Calculated properties

β-Si3N4 (P63/m), P on Si's site next to a vacancy of N, in its lowest form at each charge
functional: r2SCAN
remark: the supercell may bias an open shell's anisotropy; not checked against measurements
strain derivative of the defect formation energy, dE_f/dε, for biaxial tension in the (001) plane, q = -3, E_F at the VBM: -79 meV/%
lowest slope of formation energy vs. tensile strain among defect orientations, uniaxial stress along [100], charge -3, Fermi level at the valence band maximum: -37 meV/%
max. dE_f/dε over orientations (uniaxial stress ∥ [100], tensile ε > 0, q = -3, E_F = E_VBM): 2 meV/%

bare GaAs(110), surface Ga atom (bonded to 3 As, and to Br of the adsorbate; 0.2 Å below the adsorbate-free surface's top heavy atom) beside reacted HBr (split into Br (on Ga) and H (on As)), coverage 0.74 per nm²
functional: HSE06 ΔSCF on r2SCAN+rVV10 geometries
remark: its lab check passed, but had no case like this; its calibration, in a metal, may not carry over; other products may be lower
Ga 2p3/2 core-electron binding energy (CEBE) from the adsorbate-free substrate's vacuum level on a scale anchored to one measured line: 1121.59 eV

gas-phase reaction TiCl3(NEt2) → TiHCl3 + EtN=CHMe
functional: ωB97M(2)//PBE0-D3(BJ)
remark: not checked against measurements
ΔrH(298 K): 228.3 kJ/mol

bare W(110), full inhibitor layer of p-toluidine (bound by toluidine → C7H8N* + ½ H2), 1.48 nm² cell, 2.0 molecules per nm²
functional: rev-vdW-DF2//r2SCAN+rVV10
remark: r2SCAN+rVV10 missed its lab check on layers' densities and losses
mean per-molecule reaction energy (ΔE): -2.59 eV
reaction energy for re-adsorption of the most weakly bound molecule: -1.73 eV